Simulation summary

## CaSiN2 (P21/c)
DFT (r2SCAN) results
elastic constant C11: 161 GPa
elastic constant C12: 79.5 GPa
elastic constant C13: 73.3 GPa
elastic constant C22: 189 GPa
elastic constant C23: 132 GPa
elastic constant C33: 191 GPa

## C15H13ClO4 (P-1)
r2SCAN+rVV10 shifted to the HSE06 gap results
n (λ = 589 nm, E at 23° to a): 1.58
n(589 nm) at 13° from c: 1.89
principal refractive index at 589 nm (45° from b): 2.14

## Mo2Pd3Pt4 (C2/m)
DFT (r2SCAN) results
elastic constant C46: -2.0 GPa

## CrNi15Sb4 (P4/mmm)
DFT (r2SCAN) results
saturation magnetisation μ_0M_s: 0.19 T
spin polarisation P(E_F): 30 %

## C12H8CdI2N4O (P2_1)
r2SCAN+rVV10 shifted to the HSE06 gap results
energy at which direct absorption first reaches 1 per micrometre: 2.95 eV
theoretical energy difference ΔE (absorption onset minus band gap): 0.10 eV
energy at which direct absorption first reaches 10 per micrometre: 3.86 eV
coefficient of direct absorption for 589 nm light: 0.00 per μm
η_max of an ideal 0.5 μm thick solar cell (direct transitions only): 4.7 %

## Y2ZnIn2 (Amm2)
DFT (r2SCAN) results
nearest-neighbour Zn–In distance: 2.71 Å
nearest-neighbour Y–Zn distance: 3.13 Å
nearest-neighbour Y–In distance: 3.17 Å

## Sc4PdAg2Al (R-3m)
DFT (r2SCAN) results
theoretical band gap: 0.0 eV

## CuCo4S8 (F-43m)
DFT (r2SCAN) results
remark: metallic, and in good metals electrons carry most of the heat
K/G: 3.02
longitudinal wave velocity: 5.25 km s⁻¹
transverse speed of sound: 2.51 km s⁻¹
average sound velocity: 2.83 km s⁻¹
T_D: 335 K
minimum lattice thermal conductivity: 0.91 W/(m K)

## ZrTi2Cu2Zn2 (C2/m)
DFT (r2SCAN) results
number of 3d electrons per zinc atom in filled states: 9.9
occupied Zn 3d band centre relative to E_F: -7.14 eV

## YPtCuSn2 (I-4m2)
DFT (r2SCAN) results
cell volume per atom: 21 A^3/atom

## BaSrCa2Rh (P4/mmm)
DFT (r2SCAN) results
Re(ε) at 633 nm: -2.7
imaginary dielectric function ε_2(633 nm): 11

## Rb3MnH5 (I4/mcm)
DFT (r2SCAN) results
shear modulus μ: 10.1 GPa
Young modulus: 24.5 GPa
transverse contraction ratio: 0.22
density: 2.79 g/cc
bulk modulus B: 14.4 GPa
universal elastic anisotropy index: 0.16

## FeIr3Al4 (P4/mmm)
DFT (r2SCAN) results
bulk modulus B: 240 GPa

## La4Bi3Sb (P2/c)
r2SCAN+rVV10 results
bulk resistivity times mean free path along the axis where the product is largest: 230 ×10⁻¹⁶ Ω m²

## MgAl2B28 (Cm)
DFT (r2SCAN) results
n-type DOS effective mass: 1.8 m0
effective density of states at the conduction band edge at 300 K: 5.9e+19 cm^-3
energy offset of the second conduction band from the first: 1.13 eV
hole mass: 0.83 m0
valence band DOS mass: 1.5 m0
effective density of states in the valence band at 300 K: 4.5e+19 cm^-3

## Sr4ScRh2O9 (P321)
DFT (r2SCAN) results
hole effective mass m_h* in the (001) plane: 37 m0